Computed values

LDA gives ZrO2 (polar orthorhombic Pca2₁) doped with Be on 3.12% of the cation sublattice and charge-balanced by vacancies on 1.56% of O sites ((001)-oriented film, ε = -2% (biaxial), one Zr31BeO63 special quasirandom structure, monodomain, x1 along the long cell axis, x3 along P referenced to fluorite) (remark: not checked against measurements; functionals disagree widely) a piezoelectric charge constant d33,f of a clamped film, perpendicular to the film plane of -3.53 pm/V.